Calculated properties

Cs2GeP2 in Ibam by HSEsol+SOC (remark: without LO-TO splitting) → highest phonon wavenumber at q = 0 (without LO–TO splitting) 374 cm^-1
Ge2SnTeS3 in Cm by PET-OMAD-S (machine-learned potential) → average volume per atom 23.7 Å³ per atom
MgSrF2 in R-3m, rhombohedral by HSE (remark: without LO-TO splitting) → highest phonon wavenumber at q = 0 (without LO–TO splitting) 300 cm^-1
Sr3FeCu2O6 in C2/m, monoclinic by GGA-PBEsol → longitudinal acoustic velocity (polycrystalline average) 5.899 km s⁻¹, transverse elastic wave velocity in the polycrystal 3.257 km s⁻¹, Debye temperature Θ_D from the average sound velocity 459.5 K
RuAgGaAl in F-43m, cubic by OFR2 → enthalpy of formation -0.14 eV per atom
InAl4P3N2 in R3m, rhombohedral by r²SCAN → average volume per atom 17.1 Å³ per atom
YGe3 in Cmcm, orthorhombic, biaxially strained by +2.4% in the (010) plane, cell otherwise fixed by r²SCAN → D(E) averaged from about 0.2 eV below to about 0.2 eV above E_F 0.317 states/eV per atom, strain energy 13.69 meV atom⁻¹, mean in-plane stress σ_∥ (positive = tensile) 4.174 GPa
dolomite CaMgC2O6 in R-3, +1.5% uniaxial strain along [0001] by GGA-PBEsol → strain energy 0.455 meV atom⁻¹, uniaxial stress σ (positive in tension) 1.239 GPa
rhombohedral BTO in R3m, rhombohedral by GGA-PBEsol → single-crystal elastic constant C33 253.2 GPa, single-crystal elastic constant C44 45.13 GPa, Poisson's ratio (Hill) 0.292, longitudinal acoustic velocity (polycrystalline average) 5.780 km s⁻¹, transverse elastic wave velocity in the polycrystal 3.131 km s⁻¹, Debye temperature Θ_D from the average sound velocity 445.9 K; vs measured: BaTiO3 (P4mm): Poisson's ratio 0.31 (ceramic, density 5.5 g/cm3), longitudinal speed of sound 5470 m/s, or 5.47 km/s (298 K, poled ceramic, along poling axis, constant D (piezoelectrically stiffened)), transverse speed of sound 3160 m/s (298 K, poled ceramic, constant D)
SrInClBr2 in P21/m, monoclinic, biaxially strained by +2.4% in the (001) plane, cell otherwise fixed by r²SCAN → average nearest-neighbour interatomic distance 3.055 angstrom, smallest first-neighbour distance of strontium 2.972 angstrom, largest Sr–ligand distance in the first coordination shell 3.201 angstrom
Sr2MnSO6 in Fm-3m, cubic by PET-OMat-S (machine-learned potential) (remark: not the ground state) → lowest optical phonon frequency at Γ (imaginary shown as negative) 68.79 cm^-1
V2W in I4/mmm, tetragonal, fixed Nb2W cell by HSE → calculated band-gap energy 0.00 eV
CuNbAl2 in P4/mmm, tetragonal, fixed TiNbAl2 cell by OFR2 → D(E) averaged from about 0.2 eV below to about 0.2 eV above E_F 0.298 states/eV per atom, mean magnitude of the group velocity on the Fermi surface 5.489 10⁵ m/s
MgZn3Te4 in P3m1, trigonal by PET-OMat-S (machine-learned potential) (remark: without LO-TO splitting) → highest phonon wavenumber at q = 0 (without LO–TO splitting) 270 cm^-1
tetragonal LaVO4 in I41/amd by HSE06+BSE (remark: doubtful) → lowest direct exciton binding energy 1.072 eV, optical gap (lowest bright exciton) 3.941 eV, refractive index n at 589 nm with electron-hole interaction 2.115
TaNbAs2O10 in Amm2 by GGA-PBEsol (remark: doubtful) → average electron effective mass 0.91 m₀
Pb2SeTe in P4/nmm, tetragonal by GFN1-xTB (tight binding) → average volume per atom 28.1 Å³ per atom
GaAl3Sb3As in Pmm2, orthorhombic by PET-MAD-S 1.6 (machine-learned potential) → average volume per atom 27.7 Å³ per atom
LiCo2GaS4 in I-42m, tetragonal by HSE → lowest optical phonon frequency at Γ (imaginary shown as negative) 122.9 cm^-1
Fe4BiAs in Imma, orthorhombic by PBEsol+SOC → D(E) averaged from about 0.4 eV below to about 0.4 eV above E_F 0.771 states/eV per atom, max. atomic spin moment m_s 2.714 μ_B, largest orbital moment magnitude on any atom 0.091 μ_B
NaAlPoTe in Ima2, orthorhombic by r²SCAN → average volume per atom 30.7 Å³ per atom
Ti3Ge4Si2 in C222, orthorhombic by AM05 → enthalpy of formation -0.57 eV per atom
WPt2Al in P4/mmm, tetragonal by PET-OMAD-S (machine-learned potential) → Hill-averaged shear modulus G_H 104.1 GPa, E_VRH 273.4 GPa, single-crystal elastic constant C11 421.2 GPa, single-crystal elastic constant C12 129.4 GPa, single-crystal elastic constant C13 187.5 GPa, single-crystal elastic constant C33 351.0 GPa
TaRuIrAl in Pmmm, orthorhombic by r²SCAN → D(E) averaged from about 0.2 eV below to about 0.2 eV above E_F 0.444 states/eV per atom, mean magnitude of the group velocity on the Fermi surface 5.097 10⁵ m/s
Au3InSnBi in R3, rhombohedral, [11-20], [1-100] shear strain component = +5.4% by r²SCAN (remark: without LO-TO splitting) → highest phonon wavenumber at q = 0 (without LO–TO splitting) 146 cm^-1
Zr3MnO in Pm-3m, cubic by GGA-PBEsol (remark: without LO-TO splitting) → highest phonon wavenumber at q = 0 (without LO–TO splitting) 556 cm^-1
Ti4WRu3 in P4/mmm, tetragonal by GGA-PBEsol → D(E) averaged from about 0.2 eV below to about 0.2 eV above E_F 0.542 states/eV per atom, Hill-averaged shear modulus G_H 102.6 GPa, E_VRH 267.3 GPa, single-crystal elastic constant C11 391.4 GPa, single-crystal elastic constant C12 152.2 GPa, single-crystal elastic constant C13 140.0 GPa
PtCu2Zn3 in P4/mmm, on the lattice of PtAu2Zn3 by r²SCAN → D(E) averaged from about 0.2 eV below to about 0.2 eV above E_F 0.271 states/eV per atom
Ag2CdSiSeTe3 in Cm, monoclinic by BEEF-vdW (remark: without LO-TO splitting) → highest phonon wavenumber at q = 0 (without LO–TO splitting) 355 cm^-1
CaLaAsTe in R3m, rhombohedral by GGA-PBEsol → average volume per atom 29.9 Å³ per atom
InGa3AlAs5 in R3m, rhombohedral by r²SCAN → calculated band-gap energy 0.54 eV
CuAu2InSb2 in P-4m2, tetragonal by GGA-PBEsol → enthalpy of formation 0.02 eV per atom